Simulation summary

MS1 predicts that TlCu3S2 in C2/m has a calculated band gap E_g of 0.44 eV.

HSE06 hybrid DFT predicts that the (001) surface of Mn3CoSi in P2_13 (6.0 Å film) (remark: doubtful) has a vacuum work function of 3.85 eV.

TASK gives the (010) surface of Sr2HfTe4 in Pbam (6.6 Å film) a calculated E_g (direct) of 1.594 eV.

r2SCAN meta-GGA gives SnS2 in Pa-3 a volumetric mass density of 4.797 g/cm³, an average nearest-neighbor distance of 2.587 Å, a lattice parameter a of 6.326 Å and a S–neighbour distance averaged over the 3 closest atoms of 2.587 Å. Experimentally, SnS2 (P-3m1) has a density of 4.5 g/cm³ (288 to 298 K).